Simulation summary

crystal  case  functional  mean Bader net atomic charge on barium [e]  mean Bader net atomic charge on hafnium [e]  mean Bader net atomic charge on oxygen [e]
P21/c HfO₂ with 3.12% of the cations replaced by Ba, charge-balanced by O vacancies at 1.56% site concentration  clamped to the polar phase's (001) plane at -1% biaxial strain, in its own lowest orientation, one quasi-random Hf31BaO63 cell  r²SCAN+rVV10  1.53  2.71  -1.36